| compound | symmetry | method | result |
|---|---|---|---|
| Ca2 Zn3 | #63 | r2SCAN | ⟨q_Bader⟩(Ca) 1.34 e; ⟨q_Bader⟩(Zn) -0.89 e |
| La3 Sb1 Te2 | #15 | r2SCAN+rVV10 | Vzz(Sb) -1.29 ×10²¹ V/m²; antimony electric field gradient (EFG) asymmetry parameter 0.13; magnitude of the Sb quadrupole coupling constant 16.9 MHz; highest Sb NQR frequency 5.06 MHz |